First-principles data

Q: What does GGA-PBEsol give for a substitutional iridium atom in c-Si (uncharged, spin magnetic moment 1 μ_B) (remark: rough, as its electronic state depends on the k-points)?
A: The on-site force constant of Ir along the softest direction is 17.5 eV/Å², the on-site force constant of Ir along the intermediate principal axis is 17.5 eV/Å² and the largest eigenvalue of the on-site force-constant matrix of Ir is 19.6 eV/Å².